First-principles data

Ba5Se3STe (Cm) by LDA (remark: doubtful: it includes the strain energy of another functional's geometry) -> formation energy referenced to the I4/m phases of Ba5Se4Te and Ba5S4Te 2.877 meV atom⁻¹
Ba5Se2S2Te (Cm) by GGA-PBEsol -> formation energy referenced to the I4/m phases of Ba5Se4Te and Ba5S4Te 3.501 meV atom⁻¹